Calculations on MoReS4 (Cm, no. 8) with MACE-MPA-0 (machine-learned potential) (remark: doubtful: it includes the strain energy of another functional's geometry) yield an energy of formation of -0.60 eV per atom. Calculations on the (010) surface plane of Ge2Sb2Te5 (GST) (Cm, no. 8) (film thickness 12.0 Å) with DFT (LDA) yield an electron affinity of 4.31 eV. With DFT-PBE, we obtain for the (001) surface of SnGeO4 (P21/c) (9.9 Å film) an ionization potential of 7.55 eV. With MACE-MPA-0 (machine-learned potential), we obtain for ordered Zr0.25Ti0.75O2 (I-42m, no. 121) (remark: doubtful: the cell and its end members may not have kept one structure) an energy of mixing from ZrO2 and TiO2 in the P42/nmc structure of -3.606 meV/atom. Calculations on the F(O) defect in CdIn2O4 (cadmium indate) (I41/amd, no. 141) (substitution level 1/16) with PBEsol+D3 yield a calculated widest gap near the Fermi level of 0.714 eV and a calculated gap between filled and empty levels of 0.000 eV. With PW91, we obtain for Sn2GeSeTe2 (010) (P21/m, no. 11) (film thickness 6.5 Å) an electron affinity of 3.87 eV. With DFT (r2SCAN), we obtain for the O(i)⁰ defect in vacancy-ordered double perovskite rubidium hexaiodoplatinate (36-atom simulation cell) (remark: doubtful: the moment doesn't fit the electron count, so bands are partly filled on this k-mesh) a net spin moment of the cell of 1.83 μB and a largest spin moment on one atom of 1.156 μB. Calculations on a 2D form of WSe2 (tungsten diselenide) with SCAN yield an electron affinity of 3.62 eV. Calculations on ordered TiSi0.5Ge1.5 (100) (C2, no. 5) (film thickness 6.4 Å) with DFT-PBE yield a surface energy of 1.47 J/m². Calculations on the (010) surface of Mg2CdZn2Te5 (Imm2) (8.9 Å film) with hybrid DFT (HSE06) yield a calculated smallest direct gap of 2.728 eV. With hybrid DFT (HSE06), we obtain for MgSnO2 (Pm, no. 6) a calculated widest gap near the Fermi level of 2.156 eV and a calculated gap between filled and empty levels of 2.156 eV. With DFT-PBE, we obtain for the Cl(S) defect (next to 3 Nb) in NbWS4 (P-6m2, no. 187) (6.25% Cl substitution) a density of states within about 0.4 eV of the Fermi level of 0.278 states/eV per atom. With DFT-PBEsol, we obtain for ordered Sn0.5Si0.5Ge2N4 (Pm, no. 6) a longitudinal speed of sound in a polycrystal of 6.677 km/s, a transverse speed of sound in a polycrystal of 3.639 km/s and an elastic Debye temperature of 519.6 K. With DFT-PBE, we obtain for a (010) film of WMoSi4 (about 8 Å thick ({001} on the underlying tetragonal axes), with As for the outermost Si) a mean distance to the nearest neighbour of 2.636 Å, a height between the outermost atoms of 6.840 Å and a distance from a replaced site to the nearest atom of the rest of the film of 2.719 Å. Calculations on PtSn4 (001) (Ccce, no. 68) (film thickness 6.5 Å) with DFT-PBE yield a mean distance to the nearest neighbour of 2.681 Å, a distance between the film's outermost nuclei of 5.114 Å and a shortest distance between two atoms of 2.655 Å. With DFT-PBEsol, we obtain for the (110) surface of Mg2Si (Fm-3m) (4.5 Å film) an ionization potential of 3.81 eV.